Calculated properties

Calculations on CLiNS(010) (Pnma) (9.1 Å thick film) with DFT-r2SCAN yield an electron affinity χ of 2.1 eV.
With SevenNet-0 (machine-learned potential), we obtain for the Ag-Ga-Al compound AgGa$_4$Al$_3$ (C2/m) (remark: doubtful: it relaxed to a cell whose proportions differ from the given one's by over 8%) a bulk modulus K of 56 GPa.
Calculations on an atomically thin sheet of Hf$_3$S$_5$Se$_5$Zr$_2$ (Cm) (1L) with DFT (LDA) yield a calculated lowest direct band-gap energy E$_{dir}$ of 0.669 eV.
Calculations on Be$_6$Hg$_2$MgTe$_{12}$Zn$_3$ (Cm) with DFT-PBEsol yield a calculated VBM–CBM gap of 0.8 eV.
Calculations on HgS$_2$SeZn$_2$(11$\bar{2}$0) (P3m1) (9.9 Å thick film) with DFT (LDA) (remark: doubtful: it includes the strain energy of another functional's geometry) yield a specific surface energy of 0.4 J/m2.
With DFT-HSE06, we obtain for β-Ge$_3$N$_4$ (P6$_3$/m) a calculated widest DOS gap near the Fermi level E$_F$ of 3.741 eV and a calculated energy of the lowest unoccupied state relative to the highest occupied state of 3.741 eV.
With DFT-PBEsol, we obtain for the (101) surface of Ni-In-Al compound Ni$_3$InAl$_2$ (P4/mmm) (11.1 Å thick film) a specific surface energy of 2.0 J/m2.
Calculations on a Se atom occupying an As lattice site (SeAs) (site 2 of 6) in As$_6$Ga$_3$In$_4$Sb (Cm) (1-in-18 replacement) with DFT-r2SCAN yield an a of 7.367 angstrom, a b-axis lattice constant of 4.252 angstrom, a cell length c of 24.42 angstrom, an average distance from the dopant site to its 4 nearest neighbors of 2.736 angstrom and a change in average atomic volume of 0.880 %.